Simulation summary

crystal; space group; method; remark; Fermi surface area summed over both spins [Å⁻²]; mean Fermi velocity [×10⁵ m/s]; density of states at the Fermi level [states/(eV atom)]
fluorite-type PtAl2; Fm-3m; DFT-PBEsol; not checked against measurements; 37.5; 10.7; 0.394